First-principles data

PET-OMat-S (machine-learned potential) gives La₂Co₂NiPt (#51) (Pmma order with 100% unlike pairs) a total energy minus that of the Pmma configuration in which 0% of pairs are unlike of -47.47 meV atom⁻¹.